Calculated properties

- single germanium vacancy near the boundary between SiO₂ and (001) Si₀.₅Ge₀.₅ pseudomorphically strained to silicon, 3.3 Å into the Si0.5Ge0.5 from interface 2, at a site bonded to 2 Ge + 2 Si: HSE (remark: one site in one model; a nearby site is lower; a lower state of another sort isn't counted; not converged with the cell's size; this method missed its lab check) 0/-1 trap level above the Si₀.₅Ge₀.₅ valence band edge 0.08 eV, CTL (0/-1) depth below the Si₀.₅Ge₀.₅ CBM 0.66 eV, E(0/-1) − EV, with EV of amorphous SiO₂ 4.76 eV, E_CBM(a-SiO₂) − ε(0/-1) 2.71 eV